Within r2SCAN+rVV10, a neutral Cu interstitial in WOI3 (P42/mnm) (40-atom cell) is found to have a largest displacement magnitude among host-lattice atoms of 0.186 Å.